Calculated properties

monoclinic Sc$_4$Be$_3$Ge$_4$ (space group C2/m) / DFT (r2SCAN) / V/N: 16.0 Å^3/atom
orthorhombic Li$_2$Fe$_3$O$_4$(AsO$_4$) (space group Imm2) / r²SCAN+U / E$_{form}$: -1.77 eV per atom
monoclinic Ca$_2$FeTcO$_6$ (space group P2$_1$/c) / DFT (r2SCAN) / density ρ: 4.88 g cm⁻³ / formation energy ΔE$_{cp}$ relative to the most competing phases: 25 meV atom⁻¹ / cohesive energy: 5.58 eV per atom / N(E$_F$): 0.09 per eV per atom
orthorhombic ScCoSi$_3$ (space group Cmmm) / DFT-PBE / V/N: 15.3 Å^3/atom
NaCdPb2 (space group I4/mmm) / DFT (LDA) / density ρ: 9.06 g cm⁻³ / N(E$_F$): 0.41 per eV per atom
tetragonal ThCo$_2$Al$_2$ (space group I4/mmm) / DFT (r2SCAN) / magnetization M: 0.00 Bohr magnetons per atom
rhombohedral KAuF$_6$ (space group R$\bar{3}$m) / hybrid DFT (HSE06) / computed band-gap energy: 4.35 eV
orthorhombic RbHgOBr (space group Pmma) / DFT-PBE / V/N: 34.1 Å^3/atom
tetragonal Li$_2$SiF$_6$ (space group P4$_2$/m) / DFT (r2SCAN) / E$_{form}$: -3.33 eV per atom [lab value: Li2SiF6 (P321): formation enthalpy -704.4 kcal/mol, or -3.394 eV/atom (298 K)]
MoCo3 (space group R-3m) / DFT (r2SCAN) / magnetization M: 0.00 Bohr magnetons per atom
tetragonal Na$_4$FeBi$_4$As (space group I4/mmm) / DFT (r2SCAN) / maximum on-site magnetic moment: 2.42 Bohr magnetons / spontaneous magnetization: 0.00 T / magnitude of the spin polarization at the Fermi level: 0.0 % / energy of the lowest non-ferromagnetic order relative to the ferromagnetic state: -64 meV per magnetic atom
orthorhombic LiSiB (space group Pnma) / hybrid DFT (HSE06) / V/N: 10.7 Å^3/atom
monoclinic Cs$_2$CoO$_3$ (space group C2/m) / DFT (r2SCAN) / density ρ: 4.72 g cm⁻³ / formation energy ΔE$_{cp}$ relative to the most competing phases: 33 meV atom⁻¹ / cohesive energy: 3.87 eV per atom
tetragonal SeO$_2$ (space group P4$_2$/mbc) / diffusion Monte Carlo on cohesion (with LDA's fixed nodes, against r²SCAN+rVV10) / DMC correction to the cohesive energy: -0.26 eV per atom
SrFeTeO6 (space group C2) / r²SCAN+U (remark: the magnetic order is undecided) / magnetization M: 0.44 Bohr magnetons per atom
hexagonal Li$_2$BeF$_4$ (space group P6$_3$) / DFT (r2SCAN) / optical dielectric constant calculated with r2SCAN: 1.59
CaFeO2 (space group P-421m) / PBEsol+U+V (U and V by linear response) / largest magnetic moment on any atom calculated with PBEsol+U+V: 3.28 Bohr magnetons
monoclinic Tl$_2$PbSb$_2$O$_5$ (space group Cm), spin polarisation off / vdW-DF-cx / E$_{form}$: -1.07 eV per atom
K2OsO4 (space group I4/mmm) / DFT-PBE / V/N: 14.8 Å^3/atom
cubic CoRh$_2$Se$_4$ (space group Fd$\bar{3}$m), double counting: following, kelvin: 600 / PBEsol+DMFT at 600 K, paramagnetic / charge gap of the paramagnetic DMFT solution: 0.4 eV / maximum persistent local magnetic moment along one axis in the paramagnetic state (DMFT): 2.7 Bohr magnetons / largest DMFT instantaneous local moment m$_{inst}$ along the spin quantisation axis: 2.80 Bohr magnetons
monoclinic CaCoO$_3$ (space group P2$_1$/c) / r²SCAN+U / E$_{form}$: -1.89 eV per atom
monoclinic Rb(HF)F·H$_2$O (space group Cc) / DFT (r2SCAN) / magnetization M: 0.00 Bohr magnetons per atom
Ca3N2 (space group Ia-3) / DFT (r2SCAN) / density ρ: 2.66 g cm⁻³ / formation energy ΔE$_{cp}$ relative to the most competing phases: -63 meV atom⁻¹ / cohesive energy: 4.12 eV per atom [lab value: density 2.63 g/cm³ (cubic, X-ray)]
triclinic LiWSe$_2$ (space group P$\bar{1}$) / DFT (r2SCAN) / V/N: 17.7 Å^3/atom
cubic Ca$_3$EuO$_4$ (space group Pm$\bar{3}$m) / DFT (r2SCAN) / V/N: 14.5 Å^3/atom
rhombohedral La$_3$Te$_2$I$_2$ (space group R$\bar{3}$m) / anisotropic Eliashberg theory in PBEsol / T$_c$ obtained by solving the anisotropic Eliashberg equations: 0.8 K
hexagonal Ta$_2$Fe$_3$Co (space group P6$_3$/mmc) / r²SCAN with spin-orbit coupling, self-consistent / MAE per unit volume K in r2SCAN with self-consistent spin-orbit coupling: 7.70 MJ/m³ / MAE per magnetic atom (r2SCAN, self-consistent): 0.963 meV
hexagonal Sc$_3$Zr$_2$Sn$_3$B (space group P6$_3$/mcm) / DFT-PBE / E$_{form}$: -0.58 eV per atom
orthorhombic CoGaS$_3$ (space group Cmc2$_1$) / hybrid DFT (HSE06) / computed band-gap energy: 1.76 eV
Rb3LaSb2 (space group Ibam) / r²SCAN+rVV10 / V/N: 48.2 Å^3/atom
WMoC2 (space group Pmm2) / DFT (r2SCAN) / magnetization M: 0.00 Bohr magnetons per atom
SrCaFeF6 (space group Imm2) / DFT (r2SCAN) / E$_{form}$: -3.54 eV per atom